Simulation summary

HSE06+SOC gives the In0.3125Al0.6875As0.8125Sb0.1875/GaSb0.625As0.375 interface on InP(001) an electron barrier from In0.3125Al0.6875As0.8125Sb0.1875 into GaSb0.625As0.375 of -0.230 eV, a hole barrier from In0.3125Al0.6875As0.8125Sb0.1875 into GaSb0.625As0.375 of -0.623 eV, a calculated bandgap of In0.3125Al0.6875As0.8125Sb0.1875 of 1.50 eV and a calculated bandgap of GaSb0.625As0.375 of 0.648 eV.
r²SCAN+rVV10 with HSE06 band edges predicts that a tetragonal TaMoN (001)/monoclinic scandium niobate (010) stack, lattice match 2 (remark: this method failed a lab check: a barrier's change between two metals on one substrate) has an n-SBH of 0.597 eV and a p-SBH of 4.54 eV.
r²SCAN+rVV10 with HSE06 band edges predicts that the rhombohedral RbYS2 (10-14)/silica (100) [I-42d] interface has a hole barrier from RbYS2 into SiO2 of 2.64 eV and an electron barrier from SiO2 into RbYS2 of -1.97 eV.
r²SCAN+rVV10 with HSE06 band edges predicts that P42/mnm TiO2(100) on Fm-3m KBr(100) has a hole barrier from TiO2 into KBr of -0.878 eV and an electron barrier from KBr into TiO2 of -3.02 eV.